Calculated properties

Compound & Space group & Functional & Remark & Calculated least direct gap [eV] \\
\hline
W2CCl2 & P-3m1, No. 164 & HSE06 & - & 1.13 \\
CaEr2O4 & Pnma, No. 62 & HSE06 & 4f levels left out & 5.39 \\
Ag2ScInS4 & P3m1, No. 156 & HSE06 & - & 2.33 \\
LaY4N5 & C2/m & r2SCAN & - & 0.75 \\